Calculations on an O atom (of a hydroxyl; neighbours In at 2.09 Å (which has 5 O), In at 2.14 Å (6 O), In at 2.52 Å (7 O); H at 0.996 Å; 1.0 Å from the defect) at interstitial H (charge +1; as a hydroxyl; nearest metals Zn at 2.5 Å, In at 2.6 Å, In at 2.6 Å, In at 2.7 Å and Ga at 2.9 Å) in low-density a-InGaZnO4 (ρ = 5.53 g/cm³) with r²SCAN with a full core hole (remark: such values missed their lab check; a learned potential made the glass) yield a ΔE_onset (O K-edge XAS, relative to the same atom without the defect) of 1.82 eV and a shift of the intensity-weighted mean energy of the O K-edge absorption vs. the same atom with the defect absent of 1.31 eV.